[HSE06+D3] Ga4Te3Se (P3m1), +0.75% shear strain between [0001] and [11-20] (remark: without LO-TO splitting): highest-frequency Γ mode without LO–TO splitting = 294 cm^-1
[SevenNet-0+D3(BJ) (machine-learned potential)] Na3O8P2Sc (No. 12) (remark: without LO-TO splitting): highest-frequency Γ mode without LO–TO splitting = 1136 cm^-1